According to HSE06, the (101) surface of Ti2Pt2GaBi (I-42d) (ending in TiBi over Pt, from the bulk band edges) has a CBM depth below vacuum of 3.34 eV.
At the HSE06 level, a (100)-oriented surface of CuAu-ordered Ga2AsP (No. 115) (GaAs-terminated, with GaP beneath, from the bulk band edges) shows a CBM depth below vacuum of 3.57 eV.
At the HSE06 level, the (01-111) surface of skippenite (Bi2TeSe2) (R-3m) (ending in Se over Bi and Te, from the bulk band edges) shows a CBM depth below vacuum of 4.27 eV.
At the HSE06 level, a (100)-oriented surface of strontium hafnium vanadium oxide SrHfVO5 (No. 15) (O-terminated, with O and SrHfVO beneath, from the bulk band edges) shows a CBM depth below vacuum of 2.94 eV.
At the HSE06 level, a (110)-oriented surface of indium molybdenum oxide In2MoO6 (No. 136) (O-terminated, with 2 O beneath, from the bulk band edges) shows a CBM depth below vacuum of 5.95 eV.
At the HSE06 level, a (01-1)-oriented surface of O12 S3 V1 (No. 2) (O-terminated, with 2 O, S, O, VO, O, O, O and S beneath, from the bulk band edges) shows a CBM depth below vacuum of 9.26 eV.
At the HSE06 level, a (001)-oriented surface of Ni2 O14 P4 Si1 (No. 15) (O-terminated, with O and P beneath, from the bulk band edges) shows a CBM depth below vacuum of 4.68 eV.
According to HSE06, the (100) surface of CaTaO2N (Pmc21) (ending in O over Ta, from the bulk band edges) has a CBM depth below vacuum of 3.32 eV.